DFT results

* TlCsF₃ (Fm-3m): DFT (r2SCAN) mean electron effective mass 0.72 electron masses
* KB21H18 (C2): DFT (r2SCAN) mean electron effective mass 3.80 electron masses
* PbGe₃Br₈ (R-3m): r2SCAN+rVV10 mean electron effective mass 0.43 electron masses
* PtCuBiSe₃ (P2₁2₁2₁): DFT (r2SCAN) mean electron effective mass 0.37 electron masses
* C₂₄H₃₀B₂N₂O₂ (P-1): r2SCAN+rVV10 mean electron effective mass 3.40 electron masses
* BiIr₂Ti₂Sb (Pm): DFT (r2SCAN) mean electron effective mass 0.82 electron masses
* K3GdP2 (Ibam): r2SCAN+rVV10 mean electron effective mass 0.47 electron masses
* Na4In3RuO8 (R-3m): DFT (r2SCAN) mean electron effective mass 0.81 electron masses
* CdBr₂·2H₂O (C2/m): r2SCAN+rVV10 mean electron effective mass 0.34 electron masses
* BaSrMgWO6 (F-43m): DFT (r2SCAN) mean electron effective mass 1.20 electron masses
* Cu₂AgCaF₈ (I-4): DFT (r2SCAN) mean electron effective mass 4.00 electron masses
* Zr₂AmCeO₇ (Imma): r2SCAN+U mean electron effective mass 19.00 electron masses
* InAgSe₂ (R-3m): HSE06 + SOC mean electron effective mass 0.28 electron masses
* C12H16Br2O2 (P-1): r2SCAN+rVV10 mean electron effective mass 11.00 electron masses
* TcS₂O₈ (C2/c): r2SCAN+rVV10 mean electron effective mass 41.00 electron masses
* Cr₂CdSe₄ spinel: DFT (r2SCAN) mean electron effective mass 0.52 electron masses
* NbK₃Se₄ (Pnma): r2SCAN+rVV10 mean electron effective mass 2.30 electron masses
* AgKCl₂ (P2₁/c): r2SCAN+rVV10 mean electron effective mass 0.48 electron masses
* Li₄K₂SbAs (Pmm2): DFT (r2SCAN) mean electron effective mass 0.30 electron masses
* NbFeO₄ (Pnc2): r2SCAN+U mean electron effective mass 7.50 electron masses
* Rb2CaThO4 (P2/m): DFT (r2SCAN) mean electron effective mass 0.69 electron masses
* CsNpTe2 (P63/mmc): r2SCAN+rVV10 mean electron effective mass 0.45 electron masses
* MgCaB₁₄ (Imma): DFT (r2SCAN) mean electron effective mass 0.34 electron masses
* CsTbCdCl6 (P312): r2SCAN+rVV10 mean electron effective mass 0.85 electron masses